## lanthanum ruthenium telluride (La6RuTe5) in C2/m, no. 12
r²SCAN+rVV10 results
remark: metallic, and in good metals electrons carry most of the heat
ratio of bulk to shear moduli (K/G): 1.73
longitudinal speed of sound: 3.68 km s⁻¹
transverse acoustic velocity: 2.10 km s⁻¹
mean acoustic wave velocity: 2.33 km s⁻¹
characteristic Debye temperature Θ: 216 K
amorphous limit of the lattice thermal conductivity: 0.42 W m-1 K-1

## intermetallic Mg8Ir2Pd in Immm, no. 71
r²SCAN results
remark: metallic, and in good metals electrons carry most of the heat
ratio of bulk to shear moduli (K/G): 3.10
longitudinal speed of sound: 4.41 km s⁻¹
transverse acoustic velocity: 2.09 km s⁻¹
mean acoustic wave velocity: 2.35 km s⁻¹
characteristic Debye temperature Θ: 268 K
amorphous limit of the lattice thermal conductivity: 0.70 W m-1 K-1

## RbSO4F in P-1, no. 2
r²SCAN results
ratio of bulk to shear moduli (K/G): 1.79
longitudinal speed of sound: 3.25 km s⁻¹
transverse acoustic velocity: 1.84 km s⁻¹
mean acoustic wave velocity: 2.05 km s⁻¹
characteristic Debye temperature Θ: 245 K
amorphous limit of the lattice thermal conductivity: 0.62 W m-1 K-1

## MgCo4Ge6 in I-42m
r²SCAN results
remark: metallic, and in good metals electrons carry most of the heat
ratio of bulk to shear moduli (K/G): 1.83
longitudinal speed of sound: 5.83 km s⁻¹
transverse acoustic velocity: 3.28 km s⁻¹
mean acoustic wave velocity: 3.65 km s⁻¹
characteristic Debye temperature Θ: 445 K
amorphous limit of the lattice thermal conductivity: 1.2 W m-1 K-1